First-principles data

Mg₂VO₃ in Immm, #71, temperature: 300, grain: 20 by Boltzmann equation in r2SCAN+U -> mean width of the phonons, as a share of their frequency, at 300 K by the Boltzmann equation in r2SCAN+U 0.64 %, share of the lattice thermal conductivity that is tunnelling between modes at 300 K by the Boltzmann equation in r2SCAN+U 0.78 %